{"compound": "Zr₆IrPd", "space_group": "I4/mmm", "method": "DFT-r2SCAN", "enthalpy of formation [eV atom⁻¹]": -0.44}
{"compound": "Ba₂AuP", "space_group": "R3m", "method": "MS2", "remark": "doubtful: it includes the strain energy of another functional's geometry", "enthalpy of formation [eV atom⁻¹]": -0.85}